Computed values

transition-state theory on rev-vdW-DF2//r2SCAN+rVV10 gives the reaction MoCl5 → MoCl4* + Cl* at a full inhibitor layer of hexanethiol (bound by HexSH → C6H13S* + ½ H2; 5.6 per nm²), less one molecule per cell, on pristine (100) surface of TiN (1.78 nm² supercell, gas pressure 10 Pa) (remark: not checked against measurements; from a constrained structure, not a true saddle; other bonds change too; the adsorbed precursor is ionized, so this holds only at about one per cell; the inhibitors move aside, over an unknown barrier; the top may be a constrained point on the way into the layer; with estimated vibrations) a log10 of net reaction events per site per second at 250 °C, disregarding competing reactions of 0.5, a log10 of net reaction events per site per second at 400 °C, disregarding competing reactions of 0.2 and a log10 of net reaction events per site per second at 550 °C, disregarding competing reactions of 0.0.
transition-state theory on HSE06-D3(BJ)//r2SCAN+rVV10 gives the reaction Ru(dmbd)(CO)2* + H2 → Ru(dmbd)(CO)(H2)* + CO on OH-terminated amorphous HfO2 (6.7 groups/nm²) bearing Ru(dmbd)(CO)2* formed from Ru(dmbd)(CO)3 by CO elimination (1.19 nm² supercell, gas pressure 10 Pa) (remark: not checked against measurements; a higher saddle may lie on the way; one patch of a glass that a learned potential made; the ligand could probably leave far faster unaided; the precursor's own reaction is doubtful; the saddle covers only part of the step; with estimated vibrations) a log10 of net reaction events per site per second at 150 °C, disregarding competing reactions of -11.2, a log10 of net reaction events per site per second at 250 °C, disregarding competing reactions of -8.0, a log10 of net reaction events per site per second at 350 °C, disregarding competing reactions of -5.8 and a log10 of net reaction events per site per second at 450 °C, disregarding competing reactions of -4.2.
transition-state theory on rev-vdW-DF2//r2SCAN+rVV10 predicts that the reaction O-H* + SnCl4 → O-SnCl3* + HCl on a-SiO2 slab with 4.1 surface OH per nm² (1.45 nm² supercell, gas pressure 10 Pa) (remark: this method missed its lab check on sticking probabilities; a lower path may exist; one patch of a glass that a learned potential made; the slab has a lower form) has a log10 of net reaction events per site per second at 150 °C, disregarding competing reactions of -1.6, a log10 of net reaction events per site per second at 250 °C, disregarding competing reactions of -1.4, a log10 of net reaction events per site per second at 350 °C, disregarding competing reactions of -1.2 and a log10 of net reaction events per site per second at 450 °C, disregarding competing reactions of -1.1.
transition-state theory on r2SCAN+rVV10 gives the reaction Hf(NMe2)4 → Hf(NMe2)3* + NMe2* (Hf(NMe2)4 = tetrakis(dimethylamido)hafnium) at a full inhibitor layer of 1,3-diisopropylimidazol-2-ylidene (bound by IiPr → C9H15N2* + ½ H2; 1.3 per nm²) on clean W(110) (1.48 nm² supercell, gas pressure 10 Pa) (remark: not checked against measurements; from a constrained structure, not a true saddle; the product can fall back, so it assumes a further step that takes 1 s; the top may be a constrained point on the way into the layer; with estimated vibrations) a log10 of net reaction events per site per second at 150 °C, disregarding competing reactions of -5.0, a log10 of net reaction events per site per second at 250 °C, disregarding competing reactions of -7.8 and a log10 of net reaction events per site per second at 350 °C, disregarding competing reactions of -9.7.
transition-state theory on r2SCAN+rVV10 predicts that the reaction O-H* + GaMe3 → O-GaMe2* + CH4 (GaMe3 = trimethylgallium) at a full inhibitor layer of aniline (bound by aniline + OH* → C6H6N* + H2O; 4.5 per nm²) on a-Al2O3 slab with 7.2 surface OH per nm² (1.11 nm² supercell, gas pressure 10 Pa) (remark: not checked against measurements; one patch of a glass that a learned potential made; the slab has a lower form; with estimated vibrations) has a log10 of net reaction events per site per second at 150 °C, disregarding competing reactions of -15.1, a log10 of net reaction events per site per second at 250 °C, disregarding competing reactions of -12.9 and a log10 of net reaction events per site per second at 350 °C, disregarding competing reactions of -11.4.
transition-state theory on ωB97M-V//r2SCAN+rVV10 gives the reaction [C5H7O2]* + RuCp2 → C5H5* + [C5H7O2]Ru(C5H5) (RuCp2 = bis(cyclopentadienyl)ruthenium) at a full inhibitor layer of acetylacetone (enol) (bound by Hacac + NH2* → C5H7O2* + NH3; 3.4 per nm²), less one molecule per cell, on amorphous Si3N4 film surface with NH2 and NH site densities of 4.3 and 4.3 nm⁻², respectively (1.16 nm² supercell, gas pressure 10 Pa) (remark: not checked against measurements; from a constrained structure, not a true saddle; its edge-sharing tetrahedra may be unusually reactive; one patch of a glass that a learned potential made; the final products' energy is unknown; the slab has a lower form; with estimated vibrations) a log10 of net reaction events per site per second at 150 °C, disregarding competing reactions of -61.4, a log10 of net reaction events per site per second at 250 °C, disregarding competing reactions of -49.8 and a log10 of net reaction events per site per second at 350 °C, disregarding competing reactions of -41.9.
transition-state theory on rev-vdW-DF2//r2SCAN+rVV10 predicts that the reaction [C7H5O]* + Hf(NMe2)4 → NMe2* + [C7H5O]Hf(NMe2)3* (Hf(NMe2)4 = tetrakis(dimethylamido)hafnium) at a full inhibitor layer of benzaldehyde (bound by benzaldehyde → C7H5O* + ½ H2; 2.5 per nm²), less one molecule per cell, on bare Ru(0001) (1.57 nm² cell, gas at 10 Pa) (remark: not checked against measurements; from a constrained structure, not a true saddle; the product can fall back, so it assumes a further step that takes 1 s; the true top may be higher; with estimated vibrations) has a log10 of net reaction events per site per second at 150 °C, disregarding competing reactions of 0.3, a log10 of net reaction events per site per second at 250 °C, disregarding competing reactions of -3.6 and a log10 of net reaction events per site per second at 350 °C, disregarding competing reactions of -6.2.